First-principles data

Task: estimate the GGA-PBEsol result for NiAlP (space group P4/nmm).
Answer: density of states N(E) averaged over approximately EF ± 0.2 eV 0.142 states/eV per atom, polycrystalline shear modulus in the Voigt-Reuss-Hill approximation 40.46 GPa, Young's modulus (Voigt–Reuss–Hill average) 110.8 GPa, elastic stiffness constant C11 217.2 GPa, elastic stiffness constant C12 54.98 GPa and elastic stiffness constant C13 124.2 GPa

Q: What does AM05 give for Tl12Mn (space group Im-3)?
A: The density of states N(E) averaged over approximately EF ± 0.4 eV is 0.546 states/eV per atom, the spin polarisation of the electronic states near the Fermi level is -16.98 % and the largest single-site spin moment (m_max) is 3.945 μ_B.